[DFT-PBEsol] polar Pca2₁ phase of ZrO2 with 6.25 cat.% Mg and 6.25 cat.% Mo, fully relaxed, single Zr28Mg2Mo2O64 SQS (remark: not checked against measurements): K_VRH = 181 GPa, Hill average of the shear modulus, μ_H = 93 GPa